rev-vdW-DF2//r2SCAN+rVV10 predicts that the etch step *YF2 + *O + HF(g) + HF(g) → *YF2-F + *O-H + HF(g) (HF splitting its H-F bond over YF2 and O, with a second HF as the proton's relay) on fluorinated bixbyite-phase Y₂O₃(111), surface F density 9.3 nm⁻² (initial Y coordination: O at 2.20, O at 2.22, O at 2.28, O at 2.33, F at 2.29, F at 2.38 Å, lateral cell area 1.94 nm²) (remark: not checked against measurements; no saddle was found; the barrier from the intact adsorbed state is unknown; the surface has many forms, and lower ones may exist) has an overall reaction barrier, taken as the greatest climb from any state to a later one on the energy profile including desorption of 0.75 eV.

HISS + one-dimensional multiphonon theory with HSE06 coupling predicts that C on O's site next to interstitial H in α-Al2O3 (R-3c) (net spin 1 μB at charge +2 and 0 μB at charge +1, in a metastable form at charge +2) (remark: one charge is never the lowest (negative U); such values missed their lab check badly, and real capture can be far faster) has a direct MPE hole capture cross section at 300 K (initial charge +1) of 6.1e-19 cm².

DFT (PBEsol) gives W at the fcc Ir Σ9 (114)[11̄0] symmetric tilt GB (area per solute atom of 1.25 nm²) (remark: the same calculation in r2SCAN missed its lab check) an energy change on moving the solute from a substitutional site in bulk Ir to the most stable segregation site of -0.46 eV.

DFT (r2SCAN) gives an In atom (bonded to 5 O; to 6 O without the defect; 2.28 Å from the defect) at an O vacancy (charge +2; the missing O was bonded to 3 In; nearest metals In at 2.0 Å, In at 2.3 Å, In at 2.4 Å, Ga at 3.1 Å and Ga at 3.4 Å) in amorphous In-Ga-Zn oxide (In:Ga:Zn = 3:2:1) (remark: not checked against measurements; a learned potential made the glass; without the cell's charged background, about 0.2 eV higher per unit of positive charge; with the core hole its sign may differ) an initial-state chemical shift of the In 1s binding energy from its mean in the defect-free film of 0.41 eV and a defect-induced initial-state shift in the In 1s binding energy of the same atom of 0.41 eV.

HISS predicts that an S vacancy near the interface of an amorphous HfO₂ layer on a WS₂ monolayer (1.5 Å into the monolayer WS2 from interface 2, total charge +1, reaction: H in the S vacancy → the vacancy + H on a nearby anion) (remark: one path at one site in one model; the products have a lower arrangement; not checked against measurements) has an energy of the transition state relative to the final state of 2.79 eV and an energy of reaction (final minus initial state) of -0.83 eV.

RPBE//rev-vdW-DF2 predicts that the surface reaction CH₃N(C)CH₂CH(CH₃)O* + O* ⟶ CH₃N(C)CH₂C(CH₃)O* + OH* on the Ni(111) slab has an E_a relative to separately adsorbed reactants of 1.74 eV.

r2SCAN on HSE06 geometries predicts that the chlorine-scandium pair (Cl(C)–Sc(Si)) in 4H-SiC (4H polytype, charge -1, spin 1/2, on the hexagonal site of C and the quasi-cubic site of Si, about C1 symmetry, nucleus: C with 4 Si at 1.86 to 1.90 Å, 4.37 Å from the atom with the most spin) (remark: in a test radical the isotropic part was over 25% off the all-electron value) has a ¹³C isotropic hyperfine parameter a_iso of 29.0 MHz and an axial component b of the carbon-13 hyperfine tensor (A∥ = a + 2b) of 0.92 MHz.

HISS predicts that the F_O defect in a-In-Zn-O (In/Zn = 1/3) (remark: a learned potential made the glass; not checked against measurements; a lower hop is often missed; one hop doesn't show how mobile it is) has a SD of the lowest hop barrier over sites, F hopping at charge +1 of 0.54 eV.

DFT (r2SCAN) gives an O atom (bonded to 2 In and 1 Ga; 2.75 Å from the defect) at an O vacancy (charge 0; the missing O was bonded to 2 In, 1 Ga and 1 Zn; nearest metals In at 1.4 Å, Ga at 1.7 Å, In at 2.5 Å, Zn at 2.6 Å and In at 3.5 Å) in amorphous In-Ga-Zn oxide (In:Ga:Zn = 10:1:1) (remark: such values missed their lab check; a learned potential made the glass) a C_Q(¹⁷O) of 4.54 MHz and an asymmetry parameter η of the electric field gradient tensor of 0.42.

RPBE//rev-vdW-DF2 gives the reaction Al(C2H5)3* → Al(C2H5)2* + C2H5* on Al-terminated RuAl(100) precovered with 1.9 dmbd per nm² (1.61 nm² cell, dmbd: 2,3-dimethylbutadiene) (remark: the layer rearranges into a higher form than its reference, and a lower one may exist) a transition-state energy relative to the gas-phase reactant of 2.53 eV.

RPBE gives the Mo adatom on Al₈Mo₃(201) (C2/m, Al termination) (ideal cut, cell with β = 101°) (remark: not checked against measurements; its lowest form is Mo on Al's site plus Al adatom; may not be converged with the cell's size; uses lower magnetic states in which it wasn't relaxed; another, rearranged cut of this plane is lower; this ideal face wouldn't be stable in equilibrium) an effective formation energy with chemical potentials set by the stoichiometric bulk crystal at 300 °C of 0.53 eV.

HSE06 on r2SCAN geometries predicts that InP (space group F-43m) doped with Pb to 1.2×10²¹ cm⁻³ (6.25% substitution of In) (periodic impurity array (q = 0), undoped r2SCAN+rVV10 latt. params., w/o SOC) (remark: not checked against measurements; a negative gap means that bands overlap; its carriers are neither clearly free nor bound) has a calculated doped-supercell band gap (filled to empty bands, sampled k-points) of -0.074 eV.

r2SCAN+rVV10//rev-vdW-DF2 gives the reaction Zr(N(CH3)2)3(Cp)* + H* → Zr(N(CH3)2)3* + CpH* on Si-terminated ZrSi2(021) (axes c < a < b) (remark: the same calculation in rev-vdW-DF2 missed its lab check; a much lower path may exist; only an estimate, as no saddle converged) an E_a relative to separately adsorbed reactants of 2.07 eV.

r2SCAN ΔSCF on r2SCAN+rVV10 geometries gives a B atom (bonded to 3 Cl, and to N of the surface) of intact adsorbed BCl3 on amorphous Si3N4 with 4.3 F and 4.3 NH per nm² (coverage 0.86 per nm²) (remark: not checked against measurements; one small patch, and a learned potential made the glass; the surface is metastable, as it has a lower form) a B 1s chemical shift referenced to the boron atom bonded to 3 Cl in the free BCl₃ molecule of -2.81 eV, an initial-state term of ΔE_B(B 1s) relative to B attached to 3 Cl in BCl₃ gas of -1.45 eV and a final-state relaxation contribution to the B 1s chemical shift from boron bonded to 3 chlorine atoms in the free BCl₃ molecule of -1.36 eV.

r2SCAN+rVV10 gives wurtzite AlN with Zn on 8.33% of the cation sites and Ti on 8.33% of the cation sites ((0001) film at -2% biaxial strain, one quasi-random Al40Zn4Ti4N48 cell, uniform polarization reversal through the layered hexagonal structure) a mean anion shift relative to the cation sublattice of 1.241 Å and a Z* of an anion averaged over its travel of -2.93 e.

HSE06 on r2SCAN geometries gives an In atom (neighbours O at 2.07, 2.11 and 2.14 Å; nearest metal Ga at 3.01 Å; 2.21 Å from the defect) with the most spin in its sphere at an O vacancy holding one H (charge 0; as H on metal; the missing O was bonded to 2 In and 2 Ga; nearest metals Ga at 1.9 Å, Ga at 2.1 Å, In at 2.2 Å, In at 2.6 Å and Ga at 3.4 Å) in amorphous In-Ga oxide (In:Ga = 2:1) (remark: a learned potential made the glass; the structure isn't a minimum in HSE06; it may ionize in a larger cell; this form is never the stable one in HSE06) a N_s↑ − N_s↓ in the atom's PAW sphere of 0.173 electrons, a p-electron spin moment of the atom within its PAW sphere of 0.071 electrons and an on-site d spin population (PAW sphere) of 0.011 electrons.

DFT (r2SCAN) gives a Zn atom (bonded to 4 O; 3.64 Å from the defect) at interstitial H (charge -1; as a hydroxyl; nearest metals Zn at 2.2 Å, Zn at 2.2 Å, Zn at 2.6 Å, In at 2.7 Å and In at 2.9 Å) in a-In-Zn-O (cation ratio In:Zn = 1:2) (remark: not checked against measurements; a learned potential made the glass; it may ionize in a larger cell; metals trap two of the electrons, and in HSE06 such forms are almost never as stable as charge +1; without the cell's charged background, about 0.2 eV higher per unit of positive charge; with the core hole its sign may differ) an initial-state chemical shift of the Zn 1s binding energy from its mean in the defect-free film of 0.04 eV and a defect-induced initial-state shift in the Zn 1s binding energy of the same atom of 0.30 eV.

r2SCAN+rVV10 predicts that a shorted capacitor of polar (Pca21) Hf0.5Zr0.5O2 (001) between Mo(110) electrodes (8 cation planes thick, ordered alloy, bcc Mo strained to fit the film, abrupt single-domain model, polarization counted from cubic fluorite, with Al in place of the metal of the electrode's first plane at its top interface, polarized away from the top interface, planes counted from the interface that the polarization points away from) (remark: not checked against measurements; an electrode reconstructed) has a mean QTAIM charge of the cations in cation plane 1 of 2.43 e, a mean QTAIM charge of the cations in cation plane 2 of 2.67 e, a mean QTAIM charge of the cations in cation plane 3 of 2.67 e, a mean QTAIM charge of the cations in cation plane 4 of 2.67 e, a mean QTAIM charge of the cations in cation plane 5 of 2.67 e and a mean QTAIM charge of the cations in cation plane 6 of 2.67 e.

PBEsol on rescaled r2SCAN geometries gives a free-standing 0.67 nm thick (100) film of TaC (Fm-3m) (3 atomic layers, 300 K, current along [001]) (remark: not checked against measurements) a Sharvin conductance per width G_Sh/W at a Fermi-level offset of -0.2 eV of 7.37 G₀/nm, a Sharvin conductance per width G_Sh/W at a Fermi-level offset of -0.1 eV of 7.57 G₀/nm, a Sharvin conductance per width G_Sh/W at a Fermi-level offset of +0.1 eV of 7.95 G₀/nm and a Sharvin conductance per width G_Sh/W at a Fermi-level offset of +0.2 eV of 8.11 G₀/nm.

DFT (PBEsol) gives Ni randomly substituted for Al in Ni₃Al (#221) (12% Al-site defects, equivalent to 2.9 in every 100 lattice sites, spins initialized ferromagnetically) a typical nearest-neighbour Al–Al separation of 3.50 Å, a typical shortest Al–Ni distance for each Al atom of 2.48 Å and a typical nearest-neighbour Ni–Ni separation of 2.48 Å.

optB88-vdW//rev-vdW-DF2 gives the elementary step HCOOH* ⟶ HCOO* + H* on a Rh(111) surface precovered with hexafluoroacetylacetonate at 1.3 nm⁻² (1.57 nm² cell, hfac: hexafluoroacetylacetonate) (remark: the same calculation in rev-vdW-DF2 missed its lab check on clean surfaces' barriers; any barrier to entering the layer is left out) a transition-state energy relative to the gas-phase reactant of -0.47 eV.

PBEsol on HSE06 geometries gives niobium substituting for silicon (Nb(Si)) in zincblende Si₀.₅Ge₀.₅ (an ordered alloy, charge 0, spin 1/2, about D2d symmetry, nucleus: Ge with 3 Si at 2.39 to 2.40 Å and 1 Nb at 2.54 Å, 2.54 Å from the atom with the most spin, mean of 4 alike) (remark: the isotropic part lacks core polarization) an a_iso(⁷³Ge) of 12.0 MHz and a ⁷³Ge dipolar hyperfine constant T (A∥ = a_iso + 2T) of 0.50 MHz.

PBEsol on HSE06 geometries gives palladium substituting for tin (Pd(Sn)) in rutile SnO₂ (charge +1, spin 1/2, about C2v symmetry, nucleus: Pd with 6 O at 1.95 to 2.00 Å, part of the defect, 1.95 Å from the atom with the most spin) (remark: transition-metal guests' couplings missed their lab check; the orbital term is left out, and may be large) a b(¹⁰⁵Pd) [A∥ = a + 2b] of 15.2 MHz.

hybrid DFT (HSE06) predicts that interstitial H near the interface of SiO₂ with Al₀.₂₅Ga₀.₇₅N of either polarity (3.4 Å into the Al0.25Ga0.75N from interface 1, the metal face, (0001), of Al0.25Ga0.75N against SiO2, bonded to 1 N at charge +1, bonded to 2 Al + 1 Ga at charge -1) (remark: one site in one model; its depth differs with its charge) has a net magnetic moment (spin only) in charge state -1 of 0.00 Bohr magnetons, a H–Al bond length, the shortest bond of the H atom, in charge state -1 of 1.773 Å and an IAO charge of the H atom, charge state -1 of -0.28 e.

LC-ωPBE-D3(BJ)/SMD//B3LYP-D4 with no outer waters predicts that the aqueous conversion of [Ba(H2PO4)(H2O)8]⁺ (capped square antiprismatic, singlet, ligand bound by 1 phosphoryl O, protonated at phosphoryl O ×2) to [Ba(H2PO4)(H2O)7]⁺ (dodecahedral, singlet, ligand bound by 1 phosphoryl OH, protonated at coordinated phosphoryl O and phosphoryl O) (balanced by liquid water; ligand, in any protonation state: phosphate) (remark: not checked against measurements) has a standard free energy change ΔG° at 25 °C of -14.2 kJ mol⁻¹.

transition-state theory with Eckart tunneling on ωB97M-V//ωB97X-D3(BJ) predicts that the gas-phase protolysis TaBr2I3 + HI → TaBrI4 + HBr (remark: this method missed its lab check on rates) has a log10 k_HPL at 100 °C (k in cm³/molecule/s) of -18.9, a log10 k_HPL at 200 °C (k in cm³/molecule/s) of -17.8, a log10 k_HPL at 300 °C (k in cm³/molecule/s) of -17.0 and a log10 k_HPL at 400 °C (k in cm³/molecule/s) of -16.4.

HSE06 on r2SCAN geometries gives an O atom (bonded to 2 In and 2 Zn; 3.52 Å from the defect) at interstitial H (charge -1; as H on metal; nearest metals Zn at 1.7 Å, In at 1.9 Å, Zn at 2.9 Å, Zn at 3.3 Å and Zn at 3.4 Å) in amorphous In-Zn oxide (In:Zn = 1:1) (remark: such values missed their lab check; a learned potential made the glass; usually not the lowest form at this charge; includes a lasting rearrangement of the glass) a C_Q(¹⁷O) of -3.76 MHz.

HISS predicts that Ge on Zn's site with added H near the interface of amorphous HfO2 on amorphous InGaZn4O7 (1.7 Å into the amorphous InGaZn4O7 from interface 1) (remark: one site in one model; not checked against measurements) has a defect passivation energy, H₂ molecule reference, mid-gap Fermi level of amorphous InGaZn₄O₇ (negative = energy released) of -2.11 eV.

r2SCAN+rVV10 predicts that a loss peak (mostly the O-H stretch of hydrogen-bonded OH bonded to Si) in the infrared difference spectrum (after less before, reacting groups only, field normal to the surface, 20 cm-1 line width) of the step O-MoOCl3* + H2O → O-MoOCl2(OH)* + HCl (earlier: MoOCl4 binds at O-H and loses Cl as HCl) on α-cristobalite SiO2(101) with 4.9 single silanols per nm² (1.6 nm² cell) (remark: such values missed their lab check in r2SCAN+rVV10; the product may have lower forms) has a vibrational frequency in the harmonic approximation of 3677 1/cm.

r2SCAN with semicore states predicts that an O atom (bonded to 3 Ga at 1.87 to 1.92 Å) (the lower in coupling of 2 such) in glassy Ga₂O₃ (non-defective cell, melt-quench realization 8) (remark: such values missed their lab check; a learned potential made the glass) has a C_Q(¹⁷O) of 4.03 MHz.

hybrid DFT (HSE06) gives copper substituting for hafnium (Cu(Hf)) in zircon-type HfSiO₄ (charge +1, spin 2, about C1 symmetry, nucleus: O with 1 Si at 1.62 Å, 1 Cu at 2.06 Å and 1 Hf at 2.17 Å, 2.06 Å from the atom with the most spin) (remark: a lower, rearranged state exists) an atomic p spin population ρ_p (PAW sphere) of 0.150 electrons.

DFT (PBEsol) gives Au/InAs(110) (single adatom, bare surface) (remark: the same calculation in r2SCAN+rVV10 missed its lab check on barriers; the search for paths was incomplete; the adatom is metastable, as it's lower once it enters or rearranges the surface; the saddle lies beneath the surface) a ΔE_hop, second easiest direction of 0.663 eV.